Simulation summary

compound & case & theory & remark & result \\
\hline
bare m-HfO2(-111) & band of the antisymmetric C-H stretch of CH3 bonded to Si (5 modes per cell) at the reacting site after the step SiMe3Cl → SiMe3* + Cl*, simulation cell of 1.3 nm² & r²SCAN+rVV10 & the product may have lower forms & avg. bond length (stretching bonds) 1.094 angstrom; Cartesian spring constant between the bonded atoms along the internuclear axis 30.0 eV/Å² \\
bare Ru(0001) & band of the symmetric Ru-C stretch of CH2 bonded to three Ru (one mode per cell) at the reacting site after the step Me* → CH2* + H* (earlier: Me is adsorbed alone), 1.0 nm² cell & r²SCAN+rVV10 & the product may have lower forms & avg. bond length (stretching bonds) 2.078 angstrom; Cartesian spring constant between the bonded atoms along the internuclear axis 6.8 eV/Å² \\
α-cristobalite SiO2(101) with a single-silanol density of 4.9 nm⁻² & band of the O-H stretch of hydrogen-bonded OH bonded to Si (the lower in wavenumber of 2 such; one mode per cell) at the reacting site before the step Sn-O-H* + HfCl4 → Sn-O-HfCl3* + HCl (earlier: SnCl4 binds at O-H and loses Cl as HCl, then H2O replaces the grafted group's Cl with OH, releasing HCl (three times)), simulation cell of 1.6 nm² & rev-vdW-DF2 & - & avg. bond length (stretching bonds) 0.994 angstrom \\
adsorbate-free W(110) & band of the symmetric C-H stretch of CH2 bonded to C and S (one mode per cell) at the reacting site after the step EtSH → SEt* + H* (EtSH dissociates at a bond to H), simulation cell of 1.1 nm² & rev-vdW-DF2 & the product may have lower forms & avg. bond length (stretching bonds) 1.101 angstrom \\
adsorbate-free Si(001)-(2x1) & band of the Ge-N stretch of NH2 bonded to Ge (mixed with the wag of NH2 bonded to Ge; one mode per cell) at the reacting site after the step NH3(g) → NH2* + H* (at neighbouring atoms of two dimers in one row (bare Ge and bare Ge)), simulation cell of 2.4 nm² & r²SCAN+rVV10 & the product may have lower forms & avg. bond length (stretching bonds) 1.865 angstrom; Cartesian spring constant between the bonded atoms along the internuclear axis 15.7 eV/Å²; proportion of the band due to the named motion 61 % \\
bare GaN(10-10) & band of the Ga-N stretch of N bonded to three Ga and Hf (mixed with the antisymmetric Hf-N stretch of N bonded to three Ga and Hf; symmetric Ga-N stretch of N bonded to three Ga and Hf; the lower in wavenumber of 2 such; one mode per cell) at the reacting site after the step HfCl4 → HfCl3* + Cl*, simulation cell of 1.0 nm² & r²SCAN+rVV10 & the product may have lower forms & avg. bond length (stretching bonds) 2.006 angstrom; Cartesian spring constant between the bonded atoms along the internuclear axis 5.6 eV/Å²; proportion of the band due to the named motion 54 % \\
bare Ir(111) & band of the antisymmetric C-H stretch of CH3 bonded to Si (6 modes per cell) at the reacting site before the step Cl* + SiMe3* → SiMe3Cl (earlier: SiMe3Cl dissociates at its bond to Cl), 1.0 nm² cell & GGA-PBEsol & - & avg. bond length (stretching bonds) 1.106 angstrom \\
adsorbate-free Rh(111) & band of the symmetric Rh-N stretch of N bonded to two C and two Rh (mixed with the motion of the slab's own bonds; one mode per cell) at the reacting site before the step NMe2* + H* → HNMe2 (earlier: HNMe2 dissociates at a bond to H), simulation cell of 1.0 nm² & rev-vdW-DF2 & - & avg. bond length (stretching bonds) 2.091 angstrom \\
bare m-WO3(001) & band of the antisymmetric Hf-Cl stretch of Cl bonded to Hf (one mode per cell) at the reacting site after the step HfCl4 → HfCl3* + Cl*, simulation cell of 1.1 nm² & GGA-PBEsol & the product may have lower forms & avg. bond length (stretching bonds) 2.295 angstrom \\
β-phase Si3N4 (0001) surface with areal densities of 6.0 NH2/nm² and 6.0 NH/nm² & band of the symmetric N-H stretch of NH2 bonded to Hf (one mode per cell) at the reacting site before the step N-Hf(NH2)(NMe2)2* + NH3 → N-Hf(NH2)2(NMe2)* + HNMe2 (earlier: Hf(NMe2)4 binds at N-H and loses NMe2 as HNMe2, then NH3 replaces the grafted group's NMe2 with NH2, releasing HNMe2), simulation cell of 1.5 nm² & rev-vdW-DF2 & - & avg. bond length (stretching bonds) 1.023 angstrom \\
InGaZnO4 (amorphous, surface OH: 6.9 nm⁻²) & band of the Si-O stretch of O bonded to Ga and Si (one mode per cell) at the reacting site after the step O-SiH2(NHtBu)* + H2O → O-SiH2(OH)* + tBuNH2 (earlier: SiH2(NHtBu)2 binds at O-H and loses NHtBu as tBuNH2), simulation cell of 1.2 nm² & rev-vdW-DF2 & one small patch, and a learned potential made the glass; the product may have lower forms & avg. bond length (stretching bonds) 1.626 angstrom \\
adsorbate-free Al(111) & band of the symmetric Al-Si stretch of Si bonded to three Al and two C (mixed with the motion of the slab's own bonds; one mode per cell) at the reacting site after the step SiMe3* → SiMe2* + Me* (earlier: SiMe3(NMe2) dissociates at its bond to NMe2), simulation cell of 1.1 nm² & r²SCAN+rVV10 & the product may have lower forms & avg. bond length (stretching bonds) 2.670 angstrom; Cartesian spring constant between the bonded atoms along the internuclear axis 2.1 eV/Å²; proportion of the band due to the named motion 19 % \\
bare Ge(100), with buckled dimers (p(2×2)) & band of the Ge-O stretch of O bonded to Ge and Mo (one mode per cell) at the reacting site after the step MoO2Cl2 → MoO2Cl* + Cl*, 1.3 nm² cell & GGA-PBEsol & the product may have lower forms & avg. bond length (stretching bonds) 1.908 angstrom \\
hydroxylated α-Al2O3(0001) surface with 15.3 bridging OH groups per nm² & band of the antisymmetric C-H stretch of CH3 bonded to Si (4 modes per cell) at the reacting site before the step O-H* + O-SiMe2(NMe2)* → (O)2SiMe2* + HNMe2 (earlier: SiMe2(NMe2)2 binds at O-H and loses NMe2 as HNMe2), simulation cell of 1.4 nm² & r²SCAN+rVV10 & - & avg. bond length (stretching bonds) 1.095 angstrom; Cartesian spring constant between the bonded atoms along the internuclear axis 30.0 eV/Å² \\
Mo(110) covered by half a monolayer of O in 3-fold hollow sites with (2×1) periodicity & band of the N-H stretch of NH bonded to two Mo and N (one mode per cell) at the reacting site after the step N2H4 → NHNH2* + H* (N2H4 dissociates at a bond to H), simulation cell of 1.1 nm² & rev-vdW-DF2 & the product may have lower forms & avg. bond length (stretching bonds) 1.032 angstrom \\
(OH + H)/AlN(10-10) at full coverage (one OH atop each surface Al, one H atop each surface N) & band of the antisymmetric C-H stretch of CH3 bonded to Si (6 modes per cell) at the reacting site after the step O-H* + SiMe3(NMe2) → O-SiMe3* + HNMe2, simulation cell of 0.9 nm² & rev-vdW-DF2 & the product may have lower forms & avg. bond length (stretching bonds) 1.103 angstrom \\